Computed values

DFT (PBE) run on Ba2MgIrO6 in Fm-3m (remark: not the ground state) finished: net moment = 0.27 μB per atom
DFT (PBE) run on Y3NiC4 in Immm finished: net moment = 0.00 μB per atom
DFT (PBE) run on PtCo3SiS2 in R-3m, at 20 GPa finished: net moment = 0.26 μB per atom
RPBE run on VSSe, sheet (remark: doubtful) finished: net moment = 0.27 μB per atom
DFT (PBE) run on VPtSi in F-43m finished: net moment = 0.33 μB per atom
r2SCAN meta-GGA run on MnFeCoPd in P4mm finished: net moment = 2.11 μB per atom
r2SCAN meta-GGA run on Mn6SiSnC2 in P4/mmm finished: net moment = 1.52 μB per atom
PBE+U run on Sr3CoV2O9 in P-3m1 finished: net moment = 0.20 μB per atom
DFT (PBE) run on MnRu3 in Cmmm finished: net moment = 1.01 μB per atom
SCAN run on Na4Cr4PAs3 in Pmm2 finished: net moment = 0.91 μB per atom
DFT (PBEsol) run on L12 Fe3Ga in Pm-3m finished: net moment = 1.72 μB per atom
PBE+U run on Li2MnSeO6 in Pnn2 finished: net moment = 0.30 μB per atom
r2SCAN meta-GGA run on MnZnSe2 in P3m1 finished: net moment = 1.25 μB per atom
DFT (PBE) run on Y3Fe3Co10C2 in P6/mmm finished: net moment = 0.84 μB per atom
AM05 run on K2NiF4-type K2MnF4 finished: net moment = 0.71 μB per atom
DFT (PBE) run on Mg7FeRh3Cu3 in P6_3/mmc finished: net moment = 0.16 μB per atom
r2SCAN meta-GGA run on Hf2TaTiO8 in P-4m2 finished: net moment = 0.05 μB per atom
DFT (PBEsol) run on TiVO4 in Cmmm, +0.5% uniaxial strain parallel to [001] finished: net moment = 0.17 μB per atom
HSE06 hybrid DFT run on HfNbVTiO8 in Pmmm finished: net moment = 0.16 μB per atom
DFT (PBE) run on LaFeO3 in R-3c, pressure: 3 GPa finished: net moment = 0.55 μB per atom [lab value: LaFeO3 (orthorhombic perovskite, Pnma) at ambient pressure: saturation moment per atom = 0.0088 μB (single crystal, in a saturating field, weak ferromagnetic moment of canted antiferromagnet, bulk)]
r2SCAN meta-GGA run on MnCl2, freestanding sheet finished: net moment = 1.67 μB per atom
r2SCAN meta-GGA run on SrV2Si2O8 in P-3 finished: net moment = 0.31 μB per atom
PBE+U run on V4Mn2O9F3 in Amm2 finished: net moment = 0.72 μB per atom
DFT (PBEsol) run on Fe2Mn in I4/mmm (remark: doubtful) finished: net moment = 0.69 μB per atom